Calculated properties

* MgO [Fm-3m], N on O's site next to Na on Mg's site, charge -1, spin 1/2, about C4v symmetry, nucleus: O with 6 Mg at 2.08 to 2.13 Å, 3.01 Å from the atom with the most spin, mean of 4 alike: HSE06 smallest-magnitude principal value of the ¹⁷O hyperfine tensor 1.42 MHz, ¹⁷O A-tensor eigenvalue of intermediate magnitude 1.85 MHz, ¹⁷O HFC principal value A_ii (greatest in magnitude) 1.94 MHz, core correction A_1c to the ¹⁷O Fermi-contact hyperfine coupling -0.13 MHz
* [Y(C2H4NO2)2(H2O)4]⁺ cation in water, dodecahedral, singlet, ligand bound by 2 amine N and 2 carboxyl O; ligand, in any protonation state: glycinate: B3LYP-D4/C-PCM with no outer waters d(Y–O_carboxyl) 2.300 Å, d_min(Y–Namine) 2.502 Å, longest Y–N_am bond length 2.508 Å, distance from Y to the nearest coordinated water oxygen 2.424 Å, longest Y–water bond distance 2.448 Å
* bare (-111) surface of monoclinic ZrO2, surface Zr atom (bonded to 6 O, and to N of the adsorbate; 1.4 Å below the adsorbate-free surface's top heavy atom; one of 2 alike) beside intact adsorbed N2H4, θ = 0.75 nm⁻²: r2SCAN on r2SCAN+rVV10 geometries Q_Bader of Zr (ground state) 2.62 e, Bader charge of Zr with the core hole (hole charge included) 2.66 e, CLS_max − CLS_min for Zr 3d5/2 over like atoms (initial state) 0.10 eV
* F-terminated Si(100)-(2×1) (one F per dimer atom), one impact of a neutral 5 eV H atom, polar angle 0°, aim 0.1 Å from highest Si, trajectory clearing F at 1.5 Å above the top by 0.59 Å and Si at the top by 0.10 Å, T_slab = 0 K, at F_max on the projectile: PBEsol on r2SCAN geometries (remark: not checked against measurements; one trajectory, not a mean) potential energy change ΔE_pot from the resting slab and far-off projectile 2.98 eV
* free-standing (111) slab of monoclinic (P21/c) ZrO2 with 6 cation layers, bare, defects per 49 Å²: 2 La on Zr and 1 V_O, dopant position: cation layer 1 (surface): LDA on r2SCAN+rVV10 geometries (remark: not checked against measurements) dopant solution energy (source: hexagonal La2O3, sink: monoclinic ZrO2) -0.730 eV per La, dopant-induced shift in the vacuum-level step ΔE_vac (dopant side minus far side) -0.53 eV
* wurtzite gallium nitride [P6_3mc, hexagonal], (F(N)–Al(Ga)) defect complex, charge +1, spin 1/2, about Cs symmetry, nucleus: Ga with 3 N at 1.89 to 1.91 Å, 3.4 Å from the atom with the most spin, mean of 2 alike: r2SCAN on HSE06 geometries (remark: this charge is never the stable one; the isotropic part lacks core polarization; in a test radical the isotropic part was over 25% off the all-electron value) A_iso(⁶⁹Ga) 123 MHz, ⁶⁹Ga anisotropic hyperfine parameter b (A∥ = a + 2b) 13.2 MHz
* a-In–Ga–Zn–O with cation ratio In:Ga:Zn = 10:1:1, O atom (bonded to 3 In; 3.08 Å from the defect) at interstitial H (charge +1; as a hydroxyl; nearest metals In at 2.5 Å, In at 2.6 Å, In at 2.6 Å, In at 2.7 Å and In at 3.2 Å): HSE06 on r2SCAN geometries (remark: such values missed their lab check; a learned potential made the glass) ¹⁷O NMR quadrupolar coupling parameter C_Q 4.90 MHz
* first intermediate of Si-N bond cleavage by OH⁻ in the silicon nitride cluster model Si(NH2)3-NH2 in aqueous solution, 6 further explicit waters, etchant at 1 mol/L, associative path; at this point: adduct: B3LYP-D4/C-PCM length of the Si–N bond to the leaving group 1.856 Å, d(Si–O) of the new bond 1.858 Å, angle of the new bond relative to the bond to the leaving group 179 °
* N2O(ads) → NO(ads) + N(ads) on MeCp-covered Ru(0001) (1.9 MeCp/nm²), A = 1.59 nm²: RPBE//rev-vdW-DF2 (remark: the clean surface's value is doubtful; the clean surface's cell may differ in width) change in transition-state energy from the clean surface, with both energies relative to the gas 0.02 eV
* tetragonal (P4mm) PbZr0.5Ti0.5O3(001) sandwiched between short-circuited Cr(001) electrodes, 16 cation planes thick, ending in (Zr,Ti)O2 below and PbO above, ordered alloy, bcc Cr strained to fit the film, abrupt single-domain model, polarized toward the top interface: RPBE on r2SCAN+rVV10 geometries (remark: the same calculation in HSE06 missed its lab check; sensitive to spin; a band edge may be pinned at the Fermi level) Φ_n (P pointing away from the interface) 0.40 eV, electron barrier Φ_e at the interface with positive bound polarization charge 0.24 eV, Schottky barrier for holes Φ_Bp (P away from the contact) 2.09 eV, p-type SBH (polarization into the interface) 2.25 eV
* 4H-silicon carbide, (C(Si)–B(Si)) defect complex, 4H polytype, charge 0, spin 1/2, on the quasi-cubic site of Si and the quasi-cubic site of Si, about C1 symmetry, nucleus: Si with 4 C at 1.87 to 1.90 Å, 1.9 Å from the atom with the most spin: DD-PBE0 on HSE06 geometries (remark: the isotropic part lacks core polarization) ²⁹Si isotropic hf coupling (A_xx + A_yy + A_zz)/3 30.2 MHz, ²⁹Si anisotropic HFCC A_aniso (A∥ = A_iso + 2A_aniso) 0.57 MHz
* gaseous SbH(NHMe)2, name: hydridobis(methylamido)antimony: G0W0@ωB97X-D3(BJ)//ωB97X-D3(BJ) (remark: not checked against measurements) E_B of occupied level 8 (numbered from the HOMO, degenerate levels grouped) 14.3 eV, E_B of occupied level 9 (numbered from the HOMO, degenerate levels grouped) 14.9 eV, E_B of occupied level 10 (numbered from the HOMO, degenerate levels grouped) 15.7 eV, E_B of occupied level 11 (numbered from the HOMO, degenerate levels grouped) 18.2 eV, E_B of occupied level 12 (numbered from the HOMO, degenerate levels grouped) 21.3 eV, E_B of occupied level 13 (numbered from the HOMO, degenerate levels grouped) 21.7 eV